Within PET-OMAD-S (machine-learned potential), MoTiZr2N4 in I-4m2, #119 (+2% biaxial strain in the (001) plane) is found to have a strain energy of 15.32 meV/atom and a half-trace of the in-plane stress tensor (compression negative) of 10.64 GPa.
TiGeO4 in Cmmm, #65 (+1% biaxial strain in the (010) plane, other dimensions held) was studied in rigid-ion Morse (force field), where its strain energy equals 4.062 meV/atom and its half-trace of the in-plane stress tensor (compression negative) equals 6.395 GPa.
NiMn2O3 in P-3m1, #164 (-2.4% uniaxial strain along [0001], other dimensions held) was studied in PBEsol (remark: doubtful), where its strain energy equals 9.192 meV/atom.
Within rigid-ion Morse (force field), SnGeSi6O16 in C2, #5 (+1% biaxial strain in the (010) plane) is found to have a strain energy of 0.240 meV/atom and a half-trace of the in-plane stress tensor (compression negative) of 0.246 GPa.
Within Tersoff (force field), SiGe in R3m, #160 (-3% biaxial strain in the (11-20) plane, other dimensions held) is found to have a strain energy of 27.17 meV/atom and a half-trace of the in-plane stress tensor (compression negative) of -7.296 GPa.
BaSrZrSnO6 in F-43m (+2.4% biaxial strain in the (001) plane, other dimensions held) was studied in PBEsol, where its strain energy equals 18.00 meV/atom and its half-trace of the in-plane stress tensor (compression negative) equals 8.212 GPa.
beta′-molybdenum trioxide in P21/c, #14 (-1% biaxial strain in the (001) plane) was studied in MACE-MPA-0 (machine-learned potential) (remark: doubtful), where its strain energy equals 0.587 meV/atom and its half-trace of the in-plane stress tensor (compression negative) equals -0.653 GPa.
potassium tetrachloropalladate(II) in P4/mmm, #123 (+1.5% biaxial strain in the (001) plane) was studied in PET-OMAD-S+D3(BJ) (machine-learned potential), where its strain energy equals 1.299 meV/atom and its half-trace of the in-plane stress tensor (compression negative) equals 0.511 GPa.
WMoB4 in R-3m (-0.75% biaxial strain in the (10-10) plane) was studied in PET-OMAD-S (machine-learned potential), where its strain energy equals 2.270 meV/atom and its half-trace of the in-plane stress tensor (compression negative) equals -5.324 GPa.
Within PET-OMat-S (machine-learned potential), Ni2LiNaO4 in C2/m, #12 (+2% biaxial strain in the (001) plane, other dimensions held) is found to have a strain energy of 6.296 meV/atom and a half-trace of the in-plane stress tensor (compression negative) of 5.085 GPa.
Within MACE-MPA-0 (machine-learned potential), Pd4GeSi3 in Pm, #6 (+2% uniaxial strain along [100]) is found to have a strain energy of 2.702 meV/atom and an applied uniaxial stress (σ > 0 for tension) of 2.810 GPa.
Within PBEsol, Sn3Pb3Ca2 in P-4m2, #115 (+0.75% biaxial strain in the (001) plane) is found to have a strain energy of 0.441 meV/atom and a half-trace of the in-plane stress tensor (compression negative) of 0.415 GPa.
Ru2Co3Au3 in P4mm (+2% uniaxial strain along [100], other dimensions held) was studied in MACE-MPA-0 (machine-learned potential), where its strain energy equals 3.760 meV/atom and its applied uniaxial stress (σ > 0 for tension) equals 4.040 GPa.
Y4LaN5 in R-3m, #166 (+1% biaxial strain in the (0001) plane) was studied in PET-MAD-S 1.6 (machine-learned potential), where its strain energy equals 3.087 meV/atom and its half-trace of the in-plane stress tensor (compression negative) equals 3.171 GPa.
rutile titanium dioxide in P42/mnm, #136 (+1.5% shear strain between [001] and [100]) was studied in PET-MAD-S 1.6 (machine-learned potential), where its strain energy equals 0.909 meV/atom and its shear stress component equals 1.842 GPa.
GaIn5N6 in P3m1 (+2.4% uniaxial strain along [0001], other dimensions held) was studied in SevenNet-0 (machine-learned potential), where its strain energy equals 5.665 meV/atom and its applied uniaxial stress (σ > 0 for tension) equals 4.894 GPa.
Within LDA, ZnCd5S3Se3 in P3m1, #156 (+1% biaxial strain in the (0001) plane, other dimensions held) is found to have a strain energy of 1.783 meV/atom and a half-trace of the in-plane stress tensor (compression negative) of 1.330 GPa.
Within LDA, InScN2 in R-3m, #166 (-3.6% biaxial strain in the (0001) plane, other dimensions held) is found to have a strain energy of 54.52 meV/atom and a half-trace of the in-plane stress tensor (compression negative) of -22.50 GPa.
InScO3 in R-3, #148 (+0.5% biaxial strain in the (0001) plane) was studied in MACE-MPA-0 (machine-learned potential), where its strain energy equals 0.643 meV/atom and its half-trace of the in-plane stress tensor (compression negative) equals 1.511 GPa.
2H-zinc sulfide (+2.4% shear strain between [11-20] and [1-100]) was studied in PET-OMat-S (machine-learned potential), where its strain energy equals 1.234 meV/atom and its shear stress component equals 0.815 GPa.
cubic indium nitride (-4.5% biaxial strain in the (001) plane, other dimensions held) was studied in r²SCAN, where its strain energy equals 66.47 meV/atom and its half-trace of the in-plane stress tensor (compression negative) equals -16.28 GPa.
SnGeSeTe in Pmn21 (+0.75% uniaxial strain along [100]) was studied in rev-vdW-DF2, where its strain energy equals 0.205 meV/atom and its applied uniaxial stress (σ > 0 for tension) equals 0.347 GPa.
Sn2AuPd in P-3m1, #164 (-1.5% uniaxial strain along [0001]) was studied in PET-OMat-S (machine-learned potential), where its strain energy equals 1.232 meV/atom and its applied uniaxial stress (σ > 0 for tension) equals -1.296 GPa.
Within PBEsol, TiHfSrBaO6 in P4/nmm, #129 (-1.5% biaxial strain in the (001) plane) is found to have a strain energy of 7.879 meV/atom and a half-trace of the in-plane stress tensor (compression negative) of -6.310 GPa.
Within EAM (force field), Ni7PdCoFe3 in Pmm2, #25 (+1.5% biaxial strain in the (001) plane, other dimensions held) is found to have a strain energy of 5.096 meV/atom and a half-trace of the in-plane stress tensor (compression negative) of 4.514 GPa.
Within PET-OMAD-S+D3(BJ) (machine-learned potential), Mg2SnSiN4 in I-4 (+3% biaxial strain in the (001) plane) is found to have a strain energy of 7.166 meV/atom and a half-trace of the in-plane stress tensor (compression negative) of 3.256 GPa.
WSTe in P-6m2, #187 (+3.6% uniaxial strain along [11-20]) was studied in PBE+D3(BJ), where its strain energy equals 13.39 meV/atom and its applied uniaxial stress (σ > 0 for tension) equals 5.726 GPa.
Ti2CaBaO6 in P4/mmm, #123 (+4.5% biaxial strain in the (001) plane, other dimensions held) was studied in PBEsol, where its strain energy equals 57.00 meV/atom and its half-trace of the in-plane stress tensor (compression negative) equals 15.39 GPa.
Within GFN1-xTB (tight binding), In6As3SbP2 in P31m, #157 (-1% uniaxial strain along [0001]) is found to have a strain energy of 0.673 meV/atom and an applied uniaxial stress (σ > 0 for tension) of -0.733 GPa.
Within PBEsol, AlGa3N4 in P-43m, #215 (+1.6% biaxial strain in the (001) plane, other dimensions held) is found to have a strain energy of 7.090 meV/atom and a half-trace of the in-plane stress tensor (compression negative) of 6.346 GPa.
AlY3O6 in Cm, #8 (+2.4% biaxial strain in the (001) plane) was studied in PET-OMAD-S (machine-learned potential), where its strain energy equals 6.113 meV/atom and its half-trace of the in-plane stress tensor (compression negative) equals 2.322 GPa.
GaInN2 in P-4m2, #115 (+3% uniaxial strain along [110], other dimensions held) was studied in PBEsol, where its strain energy equals 7.789 meV/atom and its applied uniaxial stress (σ > 0 for tension) equals 6.186 GPa.